PBEsol gives cubic Co3Si in Pm-3m, #221 (+1.5% biaxial strain parallel to (111)) a lowest zone-center optical phonon frequency (negative if imaginary) of 182.7 cm⁻¹.